ScVSiGe in Pm, #6, 1/1 SL / r2SCAN / DOS near E_F (about ±0.4 eV) 0.520 states/eV per atom
MnFeCoNi2 intermetallic in Pm, #6, 1/1 SL / PBE / DOS near E_F (about ±0.4 eV) 1.231 states/eV per atom / spin polarisation near the Fermi level -29.75 % / maximum site-projected spin moment 3.126 μ_B
Co3SiGe in P3m1, #156, 2/2 SL / PBEsol / DOS near E_F (about ±0.4 eV) 1.031 states/eV per atom / spin polarisation near the Fermi level -31.32 % / maximum site-projected spin moment 0.780 μ_B
WSiC2 in P63mc / revPBE / DOS near E_F (about ±0.4 eV) 0.450 states/eV per atom